We ran rev-vdW-DF2 on an atomically thin sheet of Hf3ZrSe6S2 and found that its electron effective mass is 0.32 electron masses.
When Sr2Pb2ZrSnTi2O12 (I4mm) is calculated with PBEsol+U (remark: doubtful), the electron effective mass is 0.79 electron masses.
We ran PW91 on Ga2Al4AsP2Sb3 (Pm) and found that its electron effective mass is 0.11 electron masses.
When Hf3SSe5 (R3) is calculated with optB88-vdW, the electron effective mass is 0.50 electron masses.
When InAlO3 (C2/m) is calculated with DFT-PBE, the electron effective mass is 0.29 electron masses.
When an atomically thin sheet of ordered GeS0.5Se0.5 (Pm) (2 layers) is calculated with DFT (LDA), the electron effective mass is 0.24 electron masses.
When an atomically thin sheet of aluminium monoselenide (C2/m) (5 layers) is calculated with rev-vdW-DF2, the electron effective mass is 0.46 electron masses.
We ran DFT-PBE on Hf2SnSiO8 (I-4m2) and found that its electron effective mass is 0.55 electron masses.
When an atomically thin sheet of ordered W0.5Mo0.5Te2 (C2/m) (1 layer) is calculated with DFT-PBE (remark: doubtful), the electron effective mass is 0.52 electron masses.
We ran DFT (LDA) on Na3YIn2S6 (C2/m) (remark: doubtful) and found that its electron effective mass is 0.55 electron masses.
When Mg2Ge3O8 (C2/m) is calculated with DFT-PBEsol, the electron effective mass is 0.33 electron masses.
When Cs4Sb3AsP2 (Cm) is calculated with DFT (LDA), the electron effective mass is 0.61 electron masses.